With r²SCAN+rVV10, we obtain for a ferroelectric Pca2_1 HfO2(001) film sandwiched between Ti-terminated TiN(111) electrodes under short-circuit conditions (8 cation planes thick, rock-salt TiN strained to fit the film, abrupt single-domain model, polarization counted from cubic fluorite, with 1 O removed for each outermost cation at its top interface, polarized toward the top interface, planes counted from the interface that the polarization points away from) (remark: not checked against measurements) a cation ⟨q_Bader⟩ in cation layer 1 of 2.15 e, a cation ⟨q_Bader⟩ in cation layer 2 of 2.65 e, a cation ⟨q_Bader⟩ in cation layer 3 of 2.66 e, a cation ⟨q_Bader⟩ in cation layer 4 of 2.66 e, a cation ⟨q_Bader⟩ in cation layer 5 of 2.66 e and a cation ⟨q_Bader⟩ in cation layer 6 of 2.65 e. With r²SCAN+rVV10, we obtain for the Pt(111)/w-Al0.67Sc0.33N(0001)/Pt(111) capacitor in short circuit (8 cation planes thick, ordered alloy with zigzag chains of the rarer cation, fcc Pt strained to fit the film, abrupt single-domain model, with Nb in place of the metal of the electrode's first plane at its top interface, polarized away from the top interface, planes counted from the interface that the polarization points away from) (remark: not checked against measurements; an electrode reconstructed) a cation ⟨q_Bader⟩ in cation layer 1 of 2.17 e, a cation ⟨q_Bader⟩ in cation layer 2 of 2.23 e, a cation ⟨q_Bader⟩ in cation layer 3 of 2.23 e, a cation ⟨q_Bader⟩ in cation layer 4 of 2.22 e, a cation ⟨q_Bader⟩ in cation layer 5 of 2.22 e and a cation ⟨q_Bader⟩ in cation layer 6 of 2.23 e. With r²SCAN+rVV10, we obtain for the Ru/o-HfO2/Ru stack in short circuit ((111)-oriented Pca2_1 film, (0001)-oriented metal) (8 cation planes thick, hcp Ru strained to fit the film, abrupt single-domain model, polarization counted from cubic fluorite, planes counted from the interface that the polarization points away from) (remark: not checked against measurements) a cation ⟨q_Bader⟩ in cation layer 1 of 2.57 e, a cation ⟨q_Bader⟩ in cation layer 2 of 2.66 e, a cation ⟨q_Bader⟩ in cation layer 3 of 2.66 e, a cation ⟨q_Bader⟩ in cation layer 4 of 2.66 e, a cation ⟨q_Bader⟩ in cation layer 5 of 2.66 e and a cation ⟨q_Bader⟩ in cation layer 6 of 2.66 e. With r²SCAN+rVV10, we obtain for a shorted capacitor of polar (Pca21) Hf0.5Zr0.5O2 (111) between Ir(111) electrodes (6 cation planes thick, ordered alloy, fcc Ir strained to fit the film, abrupt single-domain model, polarization counted from cubic fluorite, polarized from bottom to top, with one O vacancy just under cation plane 3 from the bottom (by its place in the cubic fluorite), on a site that is threefold in the bulk, one per 45 Å², neutral cell, planes counted from the interface that the polarization points away from) (remark: not checked against measurements) a cation ⟨q_Bader⟩ in cation layer 1 of 2.57 e, a cation ⟨q_Bader⟩ in cation layer 2 of 2.66 e, a cation ⟨q_Bader⟩ in cation layer 3 of 2.64 e, a cation ⟨q_Bader⟩ in cation layer 4 of 2.67 e, a cation ⟨q_Bader⟩ in cation layer 5 of 2.67 e and a cation ⟨q_Bader⟩ in cation layer 6 of 2.52 e. With r²SCAN+rVV10, we obtain for ferroelectric orthorhombic (Pca2_1) HfO2(001) sandwiched between RuAl(110) electrodes under short-circuit conditions (8 cation planes thick, CsCl-type RuAl strained to fit the film, abrupt single-domain model, polarization counted from cubic fluorite, polarized from bottom to top, with one O moved from the film's outermost layer into the electrode at the top interface, one per 79 Å², neutral cell, planes counted from the interface that the polarization points away from) (remark: not checked against measurements) a cation ⟨q_Bader⟩ in cation layer 1 of 2.48 e, a cation ⟨q_Bader⟩ in cation layer 2 of 2.65 e, a cation ⟨q_Bader⟩ in cation layer 3 of 2.65 e, a cation ⟨q_Bader⟩ in cation layer 4 of 2.65 e, a cation ⟨q_Bader⟩ in cation layer 5 of 2.66 e and a cation ⟨q_Bader⟩ in cation layer 6 of 2.66 e. With r²SCAN+rVV10, we obtain for a shorted capacitor of wurtzite Al0.67Sc0.33N (0001) on Ti-ended TiN(111) and under W(110) (8 cation planes thick, ordered alloy with zigzag chains of the rarer cation, rock-salt TiN and bcc W strained to fit the film, abrupt single-domain model, polarized away from the top interface, planes counted from the interface that the polarization points away from) (remark: not checked against measurements; the bottom electrode is strained by up to 5.6%) a cation ⟨q_Bader⟩ in cation layer 1 of 2.18 e, a cation ⟨q_Bader⟩ in cation layer 2 of 2.22 e, a cation ⟨q_Bader⟩ in cation layer 3 of 2.22 e, a cation ⟨q_Bader⟩ in cation layer 4 of 2.22 e, a cation ⟨q_Bader⟩ in cation layer 5 of 2.22 e and a cation ⟨q_Bader⟩ in cation layer 6 of 2.22 e. Calculations on the Ru/o-ZrO2/Ru stack in short circuit ((111)-oriented Pca2_1 film, (0001)-oriented metal) (6 cation planes thick, hcp Ru strained to fit the film, abrupt single-domain model, polarization counted from cubic fluorite, with 1 O removed for each outermost cation at its top interface, polarized toward the top interface, planes counted from the interface that the polarization points away from) with r²SCAN+rVV10 (remark: not checked against measurements) yield a cation ⟨q_Bader⟩ in cation layer 1 of 2.57 e, a cation ⟨q_Bader⟩ in cation layer 2 of 2.68 e, a cation ⟨q_Bader⟩ in cation layer 3 of 2.68 e, a cation ⟨q_Bader⟩ in cation layer 4 of 2.68 e, a cation ⟨q_Bader⟩ in cation layer 5 of 2.67 e and a cation ⟨q_Bader⟩ in cation layer 6 of 2.03 e. Calculations on the Mo/o-ZrO2/Mo stack in short circuit ((001)-oriented Pca2_1 film, (110)-oriented metal) (10 cation planes thick, bcc Mo strained to fit the film, abrupt single-domain model, polarization counted from cubic fluorite, planes counted from the interface that the polarization points away from) with r²SCAN+rVV10 (remark: not checked against measurements) yield a cation ⟨q_Bader⟩ in cation layer 1 of 2.45 e, a cation ⟨q_Bader⟩ in cation layer 2 of 2.68 e, a cation ⟨q_Bader⟩ in cation layer 3 of 2.68 e, a cation ⟨q_Bader⟩ in cation layer 4 of 2.68 e, a cation ⟨q_Bader⟩ in cation layer 5 of 2.68 e and a cation ⟨q_Bader⟩ in cation layer 6 of 2.68 e. Calculations on a shorted capacitor of polar (Pca21) HfO2 (001) between Mo(110) electrodes (8 cation planes thick, bcc Mo strained to fit the film, abrupt single-domain model, polarization counted from cubic fluorite, with 1/2 O added for each outermost cation at its top interface, polarized away from the top interface, planes counted from the interface that the polarization points away from) with r²SCAN+rVV10 (remark: not checked against measurements) yield a cation ⟨q_Bader⟩ in cation layer 1 of 2.58 e, a cation ⟨q_Bader⟩ in cation layer 2 of 2.65 e, a cation ⟨q_Bader⟩ in cation layer 3 of 2.65 e, a cation ⟨q_Bader⟩ in cation layer 4 of 2.65 e, a cation ⟨q_Bader⟩ in cation layer 5 of 2.66 e and a cation ⟨q_Bader⟩ in cation layer 6 of 2.66 e. Calculations on the Al(111)/w-AlN(0001)/Al(111) capacitor in short circuit (8 cation planes thick, fcc Al strained to fit the film, abrupt single-domain model, polarized from bottom to top, with one N vacancy in the layer of cation plane 6 from the bottom, one per 58 Å², neutral cell, planes counted from the interface that the polarization points away from) with r²SCAN+rVV10 (remark: not checked against measurements; an electrode reconstructed) yield a cation ⟨q_Bader⟩ in cation layer 1 of 2.40 e, a cation ⟨q_Bader⟩ in cation layer 2 of 2.40 e, a cation ⟨q_Bader⟩ in cation layer 3 of 2.40 e, a cation ⟨q_Bader⟩ in cation layer 4 of 2.40 e, a cation ⟨q_Bader⟩ in cation layer 5 of 2.35 e and a cation ⟨q_Bader⟩ in cation layer 6 of 2.20 e. With r²SCAN+rVV10, we obtain for a metal-ferroelectric-metal stack of (111)-oriented Pca2_1 Hf0.5Zr0.5O2 and Pt(111) electrodes at zero bias (8 cation planes thick, ordered alloy, fcc Pt strained to fit the film, abrupt single-domain model, polarization counted from cubic fluorite, planes counted from the interface that the polarization points away from) (remark: not checked against measurements; an electrode reconstructed) a cation ⟨q_Bader⟩ in cation layer 1 of 2.62 e, a cation ⟨q_Bader⟩ in cation layer 2 of 2.67 e, a cation ⟨q_Bader⟩ in cation layer 3 of 2.67 e, a cation ⟨q_Bader⟩ in cation layer 4 of 2.67 e, a cation ⟨q_Bader⟩ in cation layer 5 of 2.67 e and a cation ⟨q_Bader⟩ in cation layer 6 of 2.67 e. Calculations on a shorted capacitor of polar (Pca21) Hf0.5Zr0.5O2 (001) between W(110) electrodes (8 cation planes thick, ordered alloy, bcc W strained to fit the film, abrupt single-domain model, polarization counted from cubic fluorite, with Nb in place of the metal of the electrode's first plane at its top interface, polarized away from the top interface, planes counted from the interface that the polarization points away from) with r²SCAN+rVV10 (remark: not checked against measurements) yield a cation ⟨q_Bader⟩ in cation layer 1 of 2.37 e, a cation ⟨q_Bader⟩ in cation layer 2 of 2.67 e, a cation ⟨q_Bader⟩ in cation layer 3 of 2.67 e, a cation ⟨q_Bader⟩ in cation layer 4 of 2.67 e, a cation ⟨q_Bader⟩ in cation layer 5 of 2.67 e and a cation ⟨q_Bader⟩ in cation layer 6 of 2.67 e. Calculations on a wurtzite-phase ZnO (0001) layer between two grounded Ti-terminated TiN (111) contacts (8 cation planes thick, rock-salt TiN strained to fit the film, single domain, planes counted from the interface that the polarization points away from) with r²SCAN+rVV10 (remark: not checked against measurements; an interface reacted) yield a cation ⟨q_Bader⟩ in cation layer 1 of 0.84 e, a cation ⟨q_Bader⟩ in cation layer 2 of 1.22 e, a cation ⟨q_Bader⟩ in cation layer 3 of 1.25 e, a cation ⟨q_Bader⟩ in cation layer 4 of 1.26 e, a cation ⟨q_Bader⟩ in cation layer 5 of 1.26 e and a cation ⟨q_Bader⟩ in cation layer 6 of 1.26 e. With r²SCAN+rVV10, we obtain for the W/o-ZrO2/W stack in short circuit ((001)-oriented Pca2_1 film, (110)-oriented metal) (8 cation planes thick, bcc W strained to fit the film, abrupt single-domain model, polarization counted from cubic fluorite, with 1/2 O removed for each outermost cation at its top interface, polarized toward the top interface, planes counted from the interface that the polarization points away from) (remark: not checked against measurements) a cation ⟨q_Bader⟩ in cation layer 1 of 2.45 e, a cation ⟨q_Bader⟩ in cation layer 2 of 2.68 e, a cation ⟨q_Bader⟩ in cation layer 3 of 2.68 e, a cation ⟨q_Bader⟩ in cation layer 4 of 2.68 e, a cation ⟨q_Bader⟩ in cation layer 5 of 2.68 e and a cation ⟨q_Bader⟩ in cation layer 6 of 2.68 e. With r²SCAN+rVV10, we obtain for a short-circuited stack of SrO-terminated SrRuO3(001) bottom electrode, tetragonal P4mm BaTiO3 (001) film and Pt(001) top electrode (17 cation planes thick, ending in TiO2, cubic perovskite SrRuO3 and fcc Pt strained to fit the film, abrupt single-domain model, polarized away from the top interface, planes counted from the interface that the polarization points away from) (remark: not checked against measurements) a cation ⟨q_Bader⟩ in cation layer 1 of 2.18 e, a cation ⟨q_Bader⟩ in cation layer 2 of 1.57 e, a cation ⟨q_Bader⟩ in cation layer 3 of 2.29 e, a cation ⟨q_Bader⟩ in cation layer 4 of 1.56 e, a cation ⟨q_Bader⟩ in cation layer 5 of 2.29 e and a cation ⟨q_Bader⟩ in cation layer 6 of 1.56 e. Calculations on ferroelectric orthorhombic (Pca2_1) ZrO2(001) sandwiched between RuAl(110) electrodes under short-circuit conditions (8 cation planes thick, CsCl-type RuAl strained to fit the film, abrupt single-domain model, polarization counted from cubic fluorite, polarized from bottom to top, with one O moved from the film's outermost layer into the electrode at the bottom interface, one per 80 Å², neutral cell, planes counted from the interface that the polarization points away from) with r²SCAN+rVV10 (remark: not checked against measurements) yield a cation ⟨q_Bader⟩ in cation layer 1 of 2.47 e, a cation ⟨q_Bader⟩ in cation layer 2 of 2.68 e, a cation ⟨q_Bader⟩ in cation layer 3 of 2.68 e, a cation ⟨q_Bader⟩ in cation layer 4 of 2.68 e, a cation ⟨q_Bader⟩ in cation layer 5 of 2.68 e and a cation ⟨q_Bader⟩ in cation layer 6 of 2.68 e. With r²SCAN+rVV10, we obtain for a wurtzite-structured AlN(0001) thin film with ruthenium (0001) top and bottom electrodes shorted together (16 cation planes thick, hcp Ru strained to fit the film, abrupt single-domain model, planes counted from the interface that the polarization points away from) (remark: not checked against measurements) a cation ⟨q_Bader⟩ in cation layer 1 of 2.39 e, a cation ⟨q_Bader⟩ in cation layer 2 of 2.40 e, a cation ⟨q_Bader⟩ in cation layer 3 of 2.40 e, a cation ⟨q_Bader⟩ in cation layer 4 of 2.40 e, a cation ⟨q_Bader⟩ in cation layer 5 of 2.40 e and a cation ⟨q_Bader⟩ in cation layer 6 of 2.40 e. Calculations on a wurtzite-phase Al0.67Sc0.33N (0001) layer between two grounded Ti-terminated TiN (111) contacts (8 cation planes thick, ordered alloy with zigzag chains of the rarer cation, rock-salt TiN strained to fit the film, abrupt single-domain model, with Hf in place of all the outermost cations at its top interface, polarized away from the top interface, planes counted from the interface that the polarization points away from) with r²SCAN+rVV10 (remark: not checked against measurements; the electrode is strained by up to 5.6%) yield a cation ⟨q_Bader⟩ in cation layer 1 of 1.57 e, a cation ⟨q_Bader⟩ in cation layer 2 of 2.19 e, a cation ⟨q_Bader⟩ in cation layer 3 of 2.22 e, a cation ⟨q_Bader⟩ in cation layer 4 of 2.23 e, a cation ⟨q_Bader⟩ in cation layer 5 of 2.23 e and a cation ⟨q_Bader⟩ in cation layer 6 of 2.23 e. With r²SCAN+rVV10, we obtain for the Pt(111)/w-AlN(0001)/Pt(111) capacitor in short circuit (8 cation planes thick, fcc Pt strained to fit the film, abrupt single-domain model, with 1 N removed and 1 O added for each outermost cation at its top interface, polarized away from the top interface, planes counted from the interface that the polarization points away from) (remark: not checked against measurements; an electrode reconstructed) a cation ⟨q_Bader⟩ in cation layer 1 of 2.45 e, a cation ⟨q_Bader⟩ in cation layer 2 of 2.40 e, a cation ⟨q_Bader⟩ in cation layer 3 of 2.40 e, a cation ⟨q_Bader⟩ in cation layer 4 of 2.40 e, a cation ⟨q_Bader⟩ in cation layer 5 of 2.40 e and a cation ⟨q_Bader⟩ in cation layer 6 of 2.40 e. Calculations on a shorted capacitor of polar (Pca21) Hf0.5Zr0.5O2 (001) between Ti-ended TiN(111) electrodes (8 cation planes thick, ordered alloy, rock-salt TiN strained to fit the film, abrupt single-domain model, polarization counted from cubic fluorite, polarized from bottom to top, with one added O atom between cation planes 2 and 3 from the bottom, one per 79 Å², neutral cell, planes counted from the interface that the polarization points away from) with r²SCAN+rVV10 (remark: not checked against measurements; the film became distorted at an interface) yield a cation ⟨q_Bader⟩ in cation layer 1 of 2.28 e, a cation ⟨q_Bader⟩ in cation layer 2 of 2.66 e, a cation ⟨q_Bader⟩ in cation layer 3 of 2.68 e, a cation ⟨q_Bader⟩ in cation layer 4 of 2.67 e, a cation ⟨q_Bader⟩ in cation layer 5 of 2.67 e and a cation ⟨q_Bader⟩ in cation layer 6 of 2.64 e.